Computed values

* orthorhombic HfNb2Pd15Si3 (Cmmm): HSE06 (remark: doubtful: it includes the strain energy of another functional's geometry) mixing energy relative to NbPd5Si and HfPd5Si in the P4/mmm structure 2.257 meV/atom